Simulation summary

With HSE06, we obtain for the (010) surface plane of AlCu [#11] (8.0 Å thick film) (remark: doubtful: it includes the strain energy of another functional's geometry) a specific surface energy of 1.28 J/m2.

With PBEsol+D3, we obtain for the (11-20) surface plane of corundum-type indium(III) oxide [#167] (11.0 Å thick film) (remark: doubtful: it includes the strain energy of another functional's geometry) a specific surface energy of 1.67 J/m2.

Calculations on the (001) surface plane of NiAu8 [#139] (6.0 Å thick film) with PBEsol (remark: doubtful) yield a work function Φ of 5.22 eV.

Calculations on a neutral Sc-on-Se antisite in YScSe2 [P-3m1] (36-atom cell) with r²SCAN yield a density of states N(E) averaged over approximately EF ± 0.4 eV of 0.681 states/eV per atom.

With r²SCAN+D3(BJ), we obtain for a neutral Cl vacancy in KAcCl4 [P4/mmm] (24-atom cell, from the pure elements) a ΔEf of 4.87 eV.

With MACE-MPA-0+D3(BJ) (machine-learned potential), we obtain for neutral S on the Sn site (S_Sn) in 2H-tin disulfide [#164] (27-site supercell, μ_Sn at the Sn-rich limit) a ΔEf of 3.93 eV.

Calculations on HfV8Mo2W [#156] with r²SCAN yield a density ρ of 9.105 g/cm^3, a mean NN distance of 2.605 Å, a unit cell dimension a of 5.008 Å, a c of 8.076 Å, a mean nearest-neighbour (NN) distance of tungsten for a coordination number of 16 of 2.933 Å and a mean nearest-neighbour (NN) distance of molybdenum for a coordination number of 16 of 2.955 Å.

With PBEsol, we obtain for Si substituting for Cd in zinc-blende CdS [F-43m] (1 in 16) a computed max. energy gap near EF of 0.710 eV and a computed HOMO-LUMO gap of 0.578 eV. Experimentally, undoped CdS (cubic, F-43m) has a band gap of 2.41 eV.